First-principles data

Within r²SCAN, orthorhombic Bi3Rh3O11 (space group Pmn2_1, No. 31) is found to have an enthalpy of formation of -0.96 eV/atom.
orthorhombic CdP2 was studied in r2SCAN+rVV10, where its bulk modulus B equals 65 GPa.
rhombohedral Hf4AsN4Cl2 (space group R-3m, No. 166) was studied in r2SCAN+rVV10, where its crystallographic density Dx equals 8.60 g/cc, its formation energy ΔEcp relative to the most competing phases equals 27 meV per atom, its crystal binding energy relative to isolated atoms equals 6.60 eV/atom and its density of states at the Fermi energy equals 0.11 per eV per atom.
Within r²SCAN, rhombohedral NdScTe2 (space group R-3m, No. 166) is found to have a G-modulus of 28 GPa and an elastic modulus (E) of 72 GPa.
Within r²SCAN, rhombohedral BeAlAsTe (space group R3m, No. 160) (temperature: 300) is found to have a largest eigenvalue of κ_lat (r2SCAN, phonon BTE, T = 300 K) of 60.52 W m⁻¹ K⁻¹, a mean κ_lat at 300 K with no phonon–isotope scattering (r2SCAN phonon BTE) of 64.64 W m⁻¹ K⁻¹, a four-phonon contribution to the total scattering rate of heat-carrying phonons at 300 K (BTE, r2SCAN) of 10.5 %, a mean free path above which phonons carry half of the heat at 300 K (Boltzmann transport, r²SCAN) of 175.7 nm, a r2SCAN phonon thermal conductivity in the a direction at 300 K from Boltzmann transport theory of 60.52 W m⁻¹ K⁻¹ and a lattice thermal conductivity along the b axis at 300 K (BTE, r2SCAN) of 60.52 W m⁻¹ K⁻¹.
Within r²SCAN, cubic Sc8AsSe7 (space group Fm-3m, No. 225) is found to have a net magnetic moment μ of 0.00 μ_B/atom.
orthorhombic CsSc(SeO3)2 (space group Pnma, No. 62) was studied in r2SCAN+rVV10, where its crystallographic density Dx equals 4.28 g/cc, its formation energy ΔEcp relative to the most competing phases equals -50 meV per atom and its crystal binding energy relative to isolated atoms equals 4.69 eV/atom.
Within r²SCAN, triclinic HBO2 (space group P1, No. 1) is found to have a G-modulus of 73 GPa and an elastic modulus (E) of 164 GPa.
Within r²SCAN, Ba3Bi4O12 (space group Im-3m) is found to have a bulk modulus B of 122 GPa.
Within r2SCAN+U, CsNi2CoO6 (space group Cmcm) is found to have a G-modulus of 34 GPa and an elastic modulus (E) of 89 GPa.
tetragonal garnet CaGeO3 was studied in r²SCAN, where its bulk modulus B equals 129 GPa. As measured, it has a bulk modulus of 124 GPa (garnet).
Within HSE06, hexagonal CrN2 (space group P6_3/mmc, No. 194) is found to have a computed bandgap energy of 0.72 eV.
orthorhombic Zr3B3N (space group Cmcm, No. 63) was studied in PBEsol, where its bulk modulus B equals 229 GPa.
rhombohedral NaAgIn2Se4 (space group R-3m, No. 166) (temperature: 600, bands: hse06, carriers: holes, doping: 19) was studied in AMSET without the carriers' screening of phonons (r2SCAN's bands fitted to HSE06's, with spin-orbit coupling), where its polar optical phonon (POP) fraction of intrinsic hole scattering at 600 K equals 84 %, its intrinsic hole–polar-phonon scattering rate at 600 K equals 281.1 per ps and its AMSET-predicted Seebeck coefficient α at nh = 10¹⁹ cm⁻³ and T = 600 K equals 487 uV/K.
cubic Y3Sb5O12 (space group I-43m, No. 217) was studied in HSE06, where its computed min. direct gap equals 4.26 eV and its computed Eg^SOC equals 4.23 eV.
Within r2SCAN+rVV10, from the Fermi surface, hexagonal Li5Ir4F (space group P6_3/mmc, No. 194) is found to have a direction-averaged plasma frequency of 6.69 eV.